DFT results

Within r²SCAN, a neutral Ba vacancy (12-fold site) in Ba2V2O5 [P4/mmm] (36-atom cell) (remark: doubtful) is found to have a largest local spin magnetic moment μ$_{spin}$ of 1.272 Bohr magnetons.
CdCl2-type cobalt dichloride was studied in LDA, where its largest local spin magnetic moment μ$_{spin}$ equals 2.378 Bohr magnetons. As measured, CoCl2 (R-3m) has an ordered moment of 3.15 μB (for Co, 4.2 K).
Within r²SCAN, elpasolite-type K$_{2}$LiFeF$_{6}$ [Fm$\bar{3}$m, #225] is found to have a largest local spin magnetic moment μ$_{spin}$ of 4.162 Bohr magnetons.
Within GAM, a Nb-for-Al substitution (6-fold site) in theta-aluminium oxide [C2/m, #12] (substituted fraction x = 1/12) (remark: doubtful: differences from other cells or methods may come from unequal k-meshes, smearings or other settings) is found to have a largest local spin magnetic moment μ$_{spin}$ of 1.518 Bohr magnetons.